{"formula": "Ti4N3", "sg": "Cmmm", "case": "(201) surface plane, top layer Ti4N3, then Ti4N3", "xc": "r2SCAN meta-GGA", "work function φ [eV]": 3.00}